amorphous InGaZnO4 of low density (4.75 g/cm³), 96 O atoms, defect-free, quenched sample 5 by HSE06 on r2SCAN geometries (remark: such values missed their lab check; a learned potential made the glass) → site-averaged absolute value of C_Q for ¹⁷O (all O sites) 4.12 MHz, ¹⁷O QCC C_Q (mean magnitude over the 66 oxygen atoms coordinated to 3 metal centers) 4.83 MHz, ¹⁷O QCC C_Q (mean magnitude over the 30 oxygen atoms coordinated to 4 metal centers) 2.56 MHz